Mg on Cu's site in CuAl2 (space group I4/mcm) was studied in DFT-PBEsol (remark: not checked against measurements), where its formation energy relative to that of Mg's most stable site (extreme Cu-rich limit, where a native defect costs no energy) equals 1.99 eV, its formation energy relative to that of Mg's most stable site (extreme Al-rich limit, where a native defect costs no energy) equals 0.65 eV and its formation energy relative to that of Mg's most stable site (chemical potentials midway between their two extremes) equals 1.32 eV. The point defect Cd_Al in wurtzite aluminum nitride (space group P6_3mc, No. 186) (net spin 1 μB at charge 0 and 0 μB at charge -1) was studied in DFT-HSE06, where its mass-weighted displacement ΔQ between the charge states (0/-1) equals 1.42 amu^½ Å and its largest displacement of an atom between the charge states (0/-1) equals 0.11 Å. an extra Rh atom in amorphous HfO2 (Fermi level at mid-gap) was studied in DD-PBE0 on r²SCAN geometries (remark: not checked against measurements; a learned potential made the glass), where its most stable charge state equals 1 e. the dissociation of adsorbed Al(CH3)Br2 into adsorbed Al(CH3)Br and Br on the Al/Sc-terminated Al3Sc(111) surface was studied in harmonic transition-state theory on optB88-vdW//rev-vdW-DF2 (remark: the same calculation in rev-vdW-DF2 missed its lab check on barriers), where its log10 of the forward rate constant in s⁻¹ (200 °C) equals 11.3, its log10 of the forward rate constant in s⁻¹ (300 °C) equals 11.5, its log10 of the forward rate constant in s⁻¹ (400 °C) equals 11.5, its log10 of the backward rate constant in s⁻¹ (300 °C, per site at unit coverages) equals 9.8 and its log10 of the reaction probability per collision from the gas (300 °C) equals 0.0. the reaction Ir(MeCp)(chd)* + O* → Ir(cyclo[CH2CHCHCHCHCH])(MeCp)* + OH* on Ir(211) (chd: 1,3-cyclohexadiene) was studied in harmonic transition-state theory on rev-vdW-DF2 (remark: this method missed its lab check on barriers; a much lower path may exist), where its log10 of the forward rate constant in s⁻¹ (200 °C, per site at unit coverages) equals -5.7, its log10 of the forward rate constant in s⁻¹ (300 °C, per site at unit coverages) equals -2.6 and its log10 of the forward rate constant in s⁻¹ (400 °C, per site at unit coverages) equals -0.4. a substrate-free Hf0.5Zr0.5O2 film with a thickness of 8 cation layers, cut parallel to the (110) plane of the polar Pca21 crystal (polar axis c, Hf and Zr in alternate planes, with 1 NH3 taken up on each face per 37 Å² cell) was studied in r²SCAN+rVV10 (remark: not checked against measurements; sensitive to the arrangement of H; the k-mesh can miss a band edge), where its electron affinity (from the bulk band edge, mean of both faces) equals 1.62 eV. The etch step (*O)2SiF2 + COF2(g) → (*O)SiF3 + *OCOF (COF2 breaking the Si-O back bond; once the site has reacted with 1 HF) on α-cristobalite SiO2(101) with 4.9 single silanols per nm² (1.63 nm² cell) was studied in r²SCAN+rVV10, where its length of the new Si-F bond in the product equals 1.57 Å and its length of the new O-C bond in the product equals 1.33 Å. AlMe2Cl adsorbed on Si0.5Ge0.5(100), with OH on each dimer's Si and H on its Ge, on alternate sides of the row (coverage 0.82 per nm², intact) was studied in ωB97M-V//r²SCAN+rVV10 (remark: not checked against measurements; one random arrangement of the alloy; counts from the monomer, though the vapour can be largely dimers), where its adsorption energy (negative if bound) equals -1.64 eV. Within DD-r²SCAN, the Sn_Si–Si_i center in diamond cubic silicon (space group Fd-3m, No. 227) (net spin 1 μB at charge +1 and 0 μB at charge 0, in a metastable form at charge +1) (remark: one charge is never the lowest (negative U); it has rearranged away from the named sites; the pair isn't bound at some charges; one vibration describes it poorly; such values missed their lab check) is found to have a Huang Rhys factor (charge +1, from the geometry of charge 0) of 19, an effective phonon energy (charge +1, along the +1/0 configuration coordinate) of 32 meV, a Huang Rhys factor (charge 0, from the geometry of charge +1) of 6.1, an effective phonon energy (charge 0, along the +1/0 configuration coordinate) of 20 meV and an emission width at 0 K (hole capture at charge 0) of 0.08 eV. The point defect Cu_C in 4H-silicon carbide (space group P6_3mc, No. 186) (4H polytype, quasi-cubic (k) C site, charge +3, Cu relaxed off the site, no free-carrier scattering, 1e20 defects/cm³, averaged over directions) was studied in PBEsol (partly with r²SCAN force constants) + T-matrix and Boltzmann transport (remark: the same calculation in r2SCAN missed its lab check on dopants that give free carriers; the defect's scattering is probably a little low; may not be converged in the phonon mesh; from a small supercell, whose images affect the defect strongly), where its lattice thermal conductivity at 300 K (with only the defect's force-constant change) equals 162 W/(m K). Within r²SCAN+rVV10, atomic fluorine on the bare Cu(100) surface (coverage 0.99 per nm²) is found to have a net Bader charge on the adsorbate of -0.72 e, a work function change on adsorption of 0.26 eV and a magnitude of the adsorbate's Hirshfeld spin moment of 0.00 μB. Mo(CH2CHCH2)Cp(CO)2 adsorbed on Mo(110) precovered with 11.4 H per nm² (1.75 nm² cell) was studied in rev-vdW-DF2 (remark: this method missed its lab check on clean surfaces; an adsorbed state may be short-lived; it may split as it lands), where its change in adsorption energy from the clean surface (positive if weaker) equals 1.79 eV.